First-principles data

ωB97M-V//r²SCAN+rVV10 run on a-Si3N4 with 4.3 NH2/nm² and 4.3 NH/nm², reaction N-H* + RuCpEt(CO)2 → N-RuEt(CO)2* + CpH (RuCpEt(CO)2 = dicarbonyl(cyclopentadienyl)(ethyl)ruthenium), cell footprint 1.16 nm² (remark: not checked against measurements; its edge-sharing tetrahedra may be unusually reactive; one patch of a glass that a learned potential made; the slab has a lower form) finished: reaction energy before product desorption, relative to the separated reactants = 0.61 eV, net reaction energy with reactants and products at infinite separation = 1.38 eV, desorption energy of the gaseous by-product = 0.77 eV
optB88-vdW//rev-vdW-DF2 run on reaction Mo((CH3)3CN)2(NH3)* → Mo((CH3)3CN)(NH3)* + (CH3)3CN* on Mo/N-terminated β-Mo2N(001) (remark: this method puts whole depositions too far uphill; the program warned about an electronic state) finished: ΔE of reaction with adsorbates at infinite separation = 0.58 eV
r²SCAN+rVV10//rev-vdW-DF2 run on reaction H2O* + I* → HI* + OH* on Si-terminated NbSi2(10-12) (remark: not checked against measurements) finished: ΔE of reaction with adsorbates at infinite separation = 0.58 eV
ωB97M-V//r²SCAN+rVV10 with a CCSD(T) cluster correction run on methylated amorphous SiO2 (a model of SiOCH), with 2.8 Si-CH3 and 1.4 OH per nm², reaction EtOH → OEt* + H* (by O-H scission, opening one of the surface's Si-O bonds; EtOH = ethanol), 1.45 nm² cell (remark: not checked against measurements; one patch of a glass that a learned potential made; the slab may have a lower form) finished: reaction energy before product desorption, relative to the separated reactants = -0.86 eV
rev-vdW-DF2//r²SCAN+rVV10 run on Si0.5Ge0.5(100)-(2×1), with one Cl on each dimer atom, reaction SiH4 → SiH3* + H* (opening one of the surface's Si-Ge bonds), 1.22 nm² cell (remark: not checked against measurements; one random arrangement of the alloy) finished: reaction energy before product desorption, relative to the separated reactants = 0.40 eV
rev-vdW-DF2//r²SCAN+rVV10 run on amorphous HfO2 with 6.7 OH per nm², reaction [C2H3O2]* + Hf(OtBu)4 → OtBu* + [C2H3O2]Hf(OtBu)3* (Hf(OtBu)4 = tetrakis(tert-butoxo)hafnium) at a full inhibitor layer of acetic acid (bound by AcOH + OH* → C2H3O2* + H2O; 6.7 per nm²), 1.19 nm² cell (remark: not checked against measurements; one patch of a glass that a learned potential made; other bonds change too) finished: reaction energy before product desorption, relative to the separated reactants = 1.03 eV
optB88-vdW//rev-vdW-DF2 run on AlH(CH3)2Cl(ads) → AlH(CH3)Cl(ads) + CH3(ads) on γ-TiAl(110) with Al termination (remark: this method puts whole depositions too far uphill; a bond is so stretched that an adsorbate may be little more than its pieces) finished: ΔE of reaction with adsorbates at infinite separation = -0.07 eV
r²SCAN+rVV10//rev-vdW-DF2 run on reaction Ru(acac)* → Ru* + acac* on Al-terminated RuAl(100), acac: acetylacetonate (remark: this method puts whole depositions too far uphill) finished: ΔE of reaction with adsorbates at infinite separation = 0.61 eV
r²SCAN+rVV10//rev-vdW-DF2 run on reaction Al(hfac)(CH3)2* → Al(CH3)2* + hfac* on Rh(111), hfac: hexafluoroacetylacetonate (remark: this method puts whole depositions too far uphill; a bond is so stretched that an adsorbate may be little more than its pieces; the slab's lower magnetic state isn't used) finished: ΔE of reaction with adsorbates at infinite separation = 1.03 eV
optB88-vdW//rev-vdW-DF2 run on CH2NCH2(a) → CH2N(a) + CH2(a) at the Si-terminated NiSi2(111) surface (remark: not checked against measurements) finished: ΔE of reaction with adsorbates at infinite separation = 0.34 eV
r²SCAN+rVV10 run on a-Al2O3 (7.2 OH/nm²), reaction [C2H3O2]* + Mo(MeCp)(CO)2(NO) → [C2H3O2]Mo(MeCp)(CO)(NO)* + CO (Mo(MeCp)(CO)2(NO) = dicarbonyl(methylcyclopentadienyl)(nitrosyl)molybdenum) at a full inhibitor layer of acetic acid (bound by AcOH + OH* → C2H3O2* + H2O; 5.4 per nm²), less one molecule per cell,, cell footprint 1.11 nm² (remark: not checked against measurements; one patch of a glass that a learned potential made; the reference layer relaxed to a lower form; the slab has a lower form) finished: reaction energy before product desorption, relative to the separated reactants = 0.41 eV, net reaction energy with reactants and products at infinite separation = 0.67 eV
r²SCAN+rVV10 run on bare W(110), reaction HfCp(NMe2)3 → C11H22HfN3* + H* (by C-H scission; HfCp(NMe2)3 = (cyclopentadienyl)tris(dimethylamido)hafnium) at a full inhibitor layer of butanoic acid (bound by nPrCOOH → C4H7O* + O* + ½ H2; 4.0 per nm²), 1.48 nm² cell (remark: not checked against measurements; a product has no bond to the surface, and might desorb) finished: reaction energy before product desorption, relative to the separated reactants = -0.42 eV
r²SCAN+rVV10//rev-vdW-DF2 run on the reaction CH3CHCH2* → CH3CHCH* + H* on Si-terminated TaSi2(10-12) (remark: not checked against measurements) finished: ΔE of reaction with adsorbates at infinite separation = -0.14 eV
rev-vdW-DF2 run on the reaction AlHCl2* → AlCl2* + H* on Cu(111) (remark: this method puts whole depositions too far uphill) finished: ΔE of reaction with adsorbates at infinite separation = -0.15 eV
optB88-vdW//r²SCAN+rVV10 run on clean Mo(110) surface, reaction [C5H4N]* + Hf(NMe2)4 → NMe2* + [C5H4N]Hf(NMe2)3* (Hf(NMe2)4 = tetrakis(dimethylamido)hafnium) at a full inhibitor layer of pyridine (bound by pyridine → C5H4N* + ½ H2; 4.6 per nm²), less one molecule per cell,, cell footprint 1.54 nm² (remark: not checked against measurements) finished: reaction energy before product desorption, relative to the separated reactants = -0.20 eV
rev-vdW-DF2 run on the reaction CCHCHCCHCC* → CHCHC* + CCHCC* on Ru(10-15) (remark: not checked against measurements) finished: ΔE of reaction with adsorbates at infinite separation = 0.14 eV
optB88-vdW//rev-vdW-DF2 run on reaction Ir(chd)* + O* → Ir* + cyclo[CH(O)CHCH2CH2CHCH]* on Ir(211), chd: 1,3-cyclohexadiene (remark: this method puts whole depositions too far uphill) finished: ΔE of reaction with adsorbates at infinite separation = 1.41 eV
rev-vdW-DF2 run on the reaction Ti(CH3)2Cp2* → Ti(CH3)2(Cp)* + (Cp)* on Al-terminated Al3Ti(110) (remark: this method puts whole depositions too far uphill) finished: ΔE of reaction with adsorbates at infinite separation = -0.41 eV
r²SCAN+rVV10 run on Cu native-oxide surrogate, Cu2O(100) with 5.6 bridging OH per square nanometer, reaction O-H* + Mo(MeCp)(CO)2(NO) → O-Mo(CO)2(NO)* + MeCpH (Mo(MeCp)(CO)2(NO) = dicarbonyl(methylcyclopentadienyl)(nitrosyl)molybdenum), cell footprint 1.43 nm² (remark: not checked against measurements) finished: reaction energy before product desorption, relative to the separated reactants = -0.15 eV, net reaction energy with reactants and products at infinite separation = 0.53 eV, desorption energy of the gaseous by-product = 0.67 eV
r²SCAN+rVV10//rev-vdW-DF2 run on reaction H2O* + I* → HI* + OH* on Si-terminated tetragonal WSi2(112) (remark: not checked against measurements) finished: ΔE of reaction with adsorbates at infinite separation = 0.44 eV
rev-vdW-DF2//r²SCAN+rVV10 run on a-TiO2 (4.1 OH/nm²), reaction O-[C5H13O2Si]* + HfCl4 → O-HfCl3* + [C5H13O2Si]Cl* at a full inhibitor layer of trimethoxy(propyl)silane (bound by Si(nPr)(OMe)3 + H* → SiC5H13O2* + CH4O; 2.0 per nm²), cell footprint 1.46 nm² (remark: not checked against measurements; one patch of a glass that a learned potential made) finished: reaction energy before product desorption, relative to the separated reactants = -0.47 eV
RPBE//rev-vdW-DF2 run on the reaction Ti(NH)Cl2* → Ti(NH)Cl* + Cl* on N/Ti-terminated TiN(100) (remark: this method puts whole depositions too far uphill) finished: ΔE of reaction with adsorbates at infinite separation = 0.84 eV
rev-vdW-DF2 run on the reaction Hacac* → acac* + H* on Co(0001), Hacac: acetylacetone (enol), acac: acetylacetonate (remark: not checked against measurements) finished: ΔE of reaction with adsorbates at infinite separation = -0.69 eV
r²SCAN on r²SCAN+rVV10 geometries run on amorphous Zr2Al2O7 network, reaction Al-O + H2O → Al-OH + H-O of one molecule with one Al-O bond, one typical bond, r(Al–O) = 1.82 Å, CN(attacked Al) = 5 O, CN(leaving O) = 1 Al + 2 Zr, θ at O = 108°, 136° relative to the bond (remark: the same calculation in r2SCAN+rVV10 missed its lab check on reaction energies; a learned potential made the glass; other bonds change too; the search is unsure in glasses with a metal; the attacked bond doesn't fully break) finished: ΔrE relative to the infinitely separated molecule and glass, negative if exoergic = 0.89 eV
rev-vdW-DF2//r²SCAN+rVV10 run on a-Ta2O5 (4.7 OH/nm²), reaction O-H* + MoOCl4 → O-MoOCl3* + HCl, cell footprint 1.27 nm² (remark: not checked against measurements; one patch of a glass that a learned potential made; other bonds change too; the slab has a lower form) finished: reaction energy before product desorption, relative to the separated reactants = -1.70 eV, net reaction energy with reactants and products at infinite separation = -1.26 eV, desorption energy of the gaseous by-product = 0.45 eV
r²SCAN+rVV10//rev-vdW-DF2 run on the reaction Ti(N(CH3)2)2* + H* → Ti(N(CH3)2)* + HN(CH3)2* on Si-terminated C54-TiSi2(111) (remark: this method puts whole depositions too far uphill) finished: ΔE of reaction with adsorbates at infinite separation = 0.14 eV
r²SCAN+rVV10//rev-vdW-DF2 run on reaction cyclo[CCCHCHCH]* → CCHCHCHC* on Mo/Si-terminated tetragonal MoSi2(110) (remark: not checked against measurements) finished: ΔE of reaction with adsorbates at infinite separation = 0.44 eV
r²SCAN+rVV10//rev-vdW-DF2 run on the reaction Me-amd* → CH3NC(CH3)NCH2* + H* on Co/Si-terminated CoSi(100), Me-amd: N,N'-dimethylacetamidinate (remark: not checked against measurements; the slab's lower magnetic state isn't used) finished: ΔE of reaction with adsorbates at infinite separation = 0.42 eV
optB88-vdW//rev-vdW-DF2 run on reaction CN* → C* + N* on Ru/Si-terminated CsCl-type RuSi(110) (remark: not checked against measurements) finished: ΔE of reaction with adsorbates at infinite separation = 0.33 eV
rev-vdW-DF2 run on the reaction AlH2(acac)* → AlH(acac)* + H* on Al/Ir-terminated IrAl(110), acac: acetylacetonate (remark: this method puts whole depositions too far uphill; a bond is so stretched that an adsorbate may be little more than its pieces) finished: ΔE of reaction with adsorbates at infinite separation = -0.17 eV
ωB97M-V//r²SCAN+rVV10 with a CCSD(T) cluster correction run on otherwise hydrogen-covered 4H-SiC(0001), reaction BH2* → BH* + H* (decomposition of an adsorbed fragment; the group's H moves to a surface Si atom that is two bonds from its site) at two neighbouring top atoms (Si-BH2 and bare Si), cell cross-section 0.98 nm² parallel to the surface (remark: not checked against measurements) finished: net energy change on reaction, ΔE = 0.41 eV
r²SCAN+rVV10//rev-vdW-DF2 run on elementary step BCl3* + * → BCl2* + Cl* on Ni(111) (remark: not checked against measurements) finished: ΔE of reaction with adsorbates at infinite separation = -0.77 eV